{"formula": "Mn3IrAl(011) surface", "sg": "P2_12_12_1, #19", "xc": "r2SCAN", "surface energy per unit area [J/m^2]": 1.90}
{"formula": "KClF6(41-50) surface", "sg": "R-3, #148", "xc": "r2SCAN", "surface energy per unit area [J/m^2]": 0.10}